| Formula | Space group | Case | Method | Remark | Result |
|---|---|---|---|---|---|
| Mn4GeS8 | F-43m, cubic | (0 0 1) surface plane, slab thickness = 9.3 Å | HSE06 | - | E_vac − EF 5.44 eV |
| Ba2AuSn3 | Fmmm, orthorhombic | Sb at the Sn position (site 1 of 2), site fraction 1/12 | WC | doubtful: it includes the strain energy of another functional's geometry | substitutional energy -0.08 eV |
| Sr2CuO2At | R-3m | Co substituting for Cu, 1 in 4 | r2SCAN | - | lattice constant a 4.140 Å; unit cell dimension c 29.91 Å; mean dopant–neighbour distance over the 2 closest atoms 1.768 Å; lattice volume change on a per-atom basis 0.079 % |
| In3Ga2Te5 | C2/m | neutral In-on-Te antisite (site 1 of 3), 30-atom cell, from the pure elements | BEEF-vdW | doubtful: it includes the strain energy of another functional's geometry | energy of formation 0.57 eV |
| ilmenite-type ZnGeO3 | - | Nb at the Ge position, dopant: Nb, 25% | PBEsol+DMFT | - | max. long-lived d moment (PM state) 0.731 μ_B; max. d-shell μ_inst 1.481 μ_B |
| ScHCl | R-3m, rhombohedral | W at the Sc position, site fraction 1/8 | rVV10 | - | density of states N(E) averaged over approximately EF ± 0.4 eV 0.391 states/eV per atom |
| La2IrRhP2O2 | P-4m2, tetragonal | - | r2SCAN+D3(BJ) | - | density of states N(E) averaged over approximately EF ± 0.4 eV 0.418 states/eV per atom |
| IrIn2 | Fm-3m, cubic | - | PET-OMat-S (machine-learned potential) | - | G_VRH 18.73 GPa; Young's modulus (Voigt–Reuss–Hill average) 52.92 GPa; elastic stiffness constant C11 126.4 GPa; elastic stiffness constant C12 88.62 GPa; elastic stiffness constant C44 18.61 GPa; νH 0.413 |
| PdSe6I2 | P-1, triclinic | sheet, thickness of 3 layers | EV93 | - | ionisation energy 5.25 eV |
| Li2CdSiO4 | Pmn21, orthorhombic | - | r2SCANh | - | theoretical largest spacing between adjacent energy levels near the Fermi level 4.301 eV; theoretical gap between the highest occupied and lowest unoccupied levels 4.301 eV |
| Mg2Au | Pnma | neutral Mg interstitial, 24-atom cell | HSE06 | - | density of states N(E) averaged over approximately EF ± 0.4 eV 0.267 states/eV per atom |
| Li2MgZrSe4 | P2/m, monoclinic | - | PBEsol | - | aggregate shear-wave velocity VS 2.555 km s⁻¹; Debye temperature from elastic constants 310.8 K |